Formula & Space group & System & Method & Remark & Magnetic moment [μB/atom] & expt. \\
\hline
VS2 & R3m & on the lattice of NbS2 & PBE+D3(BJ) & - & 0.27 & - \\
orthorhombic KScRu$_{2}$O$_{6}$ & Amm2 & - & DFT-PBE & - & 0.16 & - \\
trigonal FePtNi$_{2}$ & P$\bar{3}$m1 & - & DFT-r2SCAN & - & 1.17 & - \\
Sr14Fe3As12 & R3 & - & DFT-PBE & - & 0.41 & - \\
rhombohedral HfVGe$_{2}$ & R$\bar{3}$m & with the lattice vectors of HfTiGe$_{2}$ & DFT-PBE & - & 0.22 & - \\
trigonal FeNiSbI & P3m1 & - & DFT-PBEsol & - & 0.28 & - \\
CuZnO2 & P3m1 & - & DFT-PBE & - & 0.16 & - \\
tetragonal LaVN$_{2}$ & P4/mmm & - & DFT-PBEsol & not the ground state & 0.41 & - \\
monoclinic PtNi$_{3}$ & C2/m & FM ordering & RPBE & - & 0.61 & Ni0.75Pt0.25 (alloy): saturation moment per atom 0.44 μB \\
hexagonal ReSTe & P$\bar{6}$m2 & - & DFT-PBEsol & - & 0.07 & - \\
Li3Mn4NiO8 & C2/m & - & PBE+U & - & 0.19 & - \\
rhombohedral V$_{2}$IrNiSi$_{2}$ & R3m & with the lattice vectors of V$_{2}$CoNiSi$_{2}$ & DFT-PBE & - & 0.15 & - \\